Simulation summary

crystal, symmetry, system, observed, method, remark, result
LaLu2AlO6, Pmn21, "(110) surface, 9.3 Å film", -, SevenNet-0 (machine-learned potential), -, γ_surf 0.64 J/m²
monoclinic Hf₆ZrCN₆, Cm, "O replacing N (O_N) (site 2 of 6), 1 in 18", -, DFT (PBEsol), -, "near-Fermi-level density of states (DOS, window half-width ≈ 0.4 eV) 0.277 states/eV per atom"
CdPdPt2O6, Cmmm, "Bi substituting for Cd, 1 in 4", -, r2SCAN meta-GGA, -, calculated largest spacing between adjacent energy levels near the Fermi level 0.580 eV; calculated energy gap between occupied and unoccupied states 0.000 eV
SrRhZn, -, "(100) film, about 9 Å thick (on the ordered crystal's own axes), with Ru for the outermost Rh", -, HSE12s, doubtful, work function φ 2.23 eV
NaCl-type cadmium(II) telluride, -, -, "CdTe (cubic, F-43m): Debye temperature 162 K (300 K); CdTe (zincblende, F-43m): Poisson's ratio 0.41, longitudinal speed of sound 3.4 km/s (300 K), transverse speed of sound 1.7 km/s (300 K)", DFT (PBEsol), -, Poisson's ratio (Voigt–Reuss–Hill average) 0.329; polycrystalline longitudinal sound velocity 3.421 km/s; polycrystalline shear wave velocity 1.727 km/s; Debye temperature (elastic) 192.0 K
monoclinic Ca₂MgTl₄Al₂, C2/m, -, -, WC, -, cell volume per atom 24.7 Å³/atom
MgCuIn4, I4/mcm, "Cd substituting for Mg, 1 in 4", -, SevenNet-l3i5 (machine-learned potential), -, substitution energy E_sub 0.21 eV
Sr2FeNbO6, P21/c, "(010) surface, 8.3 Å film", -, DFT (PBEsol), not the ground state; doubtful, γ_surf 1.04 J/m²